DFT results

r²SCAN+D4 run on (10-11) rhombohedral Bi4TeSe2 surface (space group R-3m) finished: workfunction = 4.46 eV
G₀W₀@r²SCAN run on tetragonal HfOs2 (space group I41/amd), start: r²SCAN finished: τe at 2 eV (G₀W₀) = 7.41 fs, inelastic mean free path of electrons at 2 eV from one-shot GW = 2.9 nm, G0W0 hole lifetime at 2 eV = 3.5 fs, G0W0 hole inelastic mean free path at 2 eV = 0.9 nm, inelastic mean free path of electrons at 5 eV from one-shot GW = 0.7 nm
r2SCAN run on LiGaTeS (space group Pna21) finished: shear modulus of elasticity = 18 GPa, E = 45 GPa
r2SCAN run on Cd2B2O5 (space group P-1) finished: r2SCAN Boltzmann-transport lattice thermal conductivity κl along the best-conducting direction at 300 K = 3.06 W/(m·K)
r²SCAN+U run on tetragonal CaV3O6 (space group P42/nmc) finished: calculated E_gap = 0.00 eV
r2SCAN run on cubic Cd2Ge3O8 (space group P4332) finished: density = 6.01 g/cm³, E_compound − E_competing phases = 35 meV atom⁻¹, atomization energy per atom = 4.46 eV per atom
r2SCAN run on (100) orthorhombic AgCdAlTe3 surface (space group C222) finished: surface formation energy = 0.32 J m⁻²
r²SCAN+DMFT at 600 K with a fixed double counting run on rhombohedral Zr3Co8Cu (space group R3m) finished: visible light transmittance of a 10 nm metal film (DMFT) = 17 %, PM-phase bandgap Eg in the DMFT calculation of optical spectra = 0.0 eV, DMFT optical spectral weight below 0.5 eV relative to band theory = 99 %, DMFT absorption coefficient at 5000 nm = 27.5 per μm, reflectivity at 5000 nm (DMFT) = 83 %, solar absorptance αs of a planar surface (DMFT) = 34.5 %
r²SCANh run on trigonal ordered Ge0.75Si0.25O2 (space group P3221) finished: net magnetic moment μ = 0.00 Bohr magnetons per atom
HSE06 run on huntite-type neodymium gallium borate (remark: 4f levels left out) finished: calculated minimum direct band gap = 6.83 eV
HSE06, on the structure from r²SCAN+U, of the electrons alone, at long wavelengths run on MgFeO(BO3) (space group Pnma) finished: birefringence δ = 0.083, refractive index (RI) = 1.908
PBEsol run on orthorhombic MgTi3N4 (space group Cmmm) finished: ωln = 36.4 meV, λL (clean limit) = 47 nm, superconducting coherence length in the clean limit = 153 nm, Fermi-surface variation of the superconducting energy gap Δ = 72 %, electron–phonon coupling constant times mean square phonon energy = 1071 meV²
Boltzmann transport at a constant relaxation time (r²SCAN's bands fitted to HSE06's, with spin-orbit coupling) run on monoclinic SiTeS (space group C2/m), temperature: 600, bands: hse06, doping: 19 finished: Seebeck coefficient at 600 K and a hole concentration of 10¹⁹ cm⁻³ in the constant relaxation time approximation = 500 μV/K, m*_cond (10¹⁹ holes/cm³, 600 K) = 2.34 m0, p-type complexity factor Nv*K* at 600 K and p = 10¹⁹ cm⁻³ = 1.1, (S²σ)_max for hole doping (CRTA, τ = 10 fs, T = 600 K) = 15.9 μW/(cm K²), best-axis power factor S²σ at optimal hole doping at 600 K for a relaxation time of 10 fs = 30.4 μW/(cm K²), thermoelectric power factor (PF) anisotropy ratio, best/worst axis, with hole doping optimised for the best axis (T = 600 K) = 13.2
r²SCAN+rVV10 run on cubic Pd3Pb2S2 (space group I213) finished: formation energy from the elements = -0.48 eV per atom
an independent-particle absorption spectrum (r²SCAN, shifted to HSE06's gap) run on orthorhombic LaCrOSe2 (space group Pnma) finished: Δn(ω→0) in the IPA = 0.392, difference in optical absorption threshold between polarizations = 0.25 eV, static refractive index in the independent-particle approximation = 2.97, ion-clamped dielectric constant within the independent-particle approximation (IPA) = 8.82, photovoltaic efficiency limit for an absorber thickness of 50 nm = 13.7 %, calculated offset of the absorption edge above Eg = 0.48 eV
r2SCAN run on (111) monoclinic Li5Mg2Ag5 surface (space group C2/m) finished: workfunction = 3.24 eV
r²SCAN, from the optical spectrum run on hexagonal DyNi6Si4 (space group P-6m2) finished: plasma frequency of the Drude term = 3.50 eV
r²SCAN+rVV10 run on hexagonal CaAs (space group P-62m) finished: net magnetic moment μ = 0.00 Bohr magnetons per atom
Meep, on r²SCAN+U with the gap of HSE06 run on orthorhombic Cu3InO6 (space group Cmmm) finished: wire-grid polarizer extinction ratio at 193 nm = 6.1 dB, transmittance of the wire-grid polariser at a wavelength of 193 nm = 26 %
r²SCANh run on tetragonal MgGeP2 (magnesium germanium diphosphide) (space group I-42d) finished: calculated E_gap = 2.18 eV [lab value: MgGeP2 (sphalerite, F-43m): band gap = 2.0 eV]
r²SCAN, with independent particles run on Ca7Ge3N2 (space group Cmmm) finished: extinction coefficient κ of the film at a wavelength of 193 nm = 1.55, index of refraction of the film at 193 nm = 0.94, absorber thickness for OD = 3 at λ = 193 nm = 73 nm
r²SCAN+U run on orthorhombic Mn3V2O8 (manganese(II) orthovanadate) (space group Cmce) (remark: the magnetic order is undecided) finished: net magnetic moment μ = 0.38 Bohr magnetons per atom
r2SCAN run on YTiO3F (space group C2/m) finished: density = 4.16 g/cm³, E_compound − E_competing phases = 38 meV atom⁻¹, atomization energy per atom = 6.78 eV per atom
r2SCAN run on orthorhombic ordered Mg0.75Zn0.25S (space group Pmn21) finished: mean atomic volume = 21.9 Å³ per atom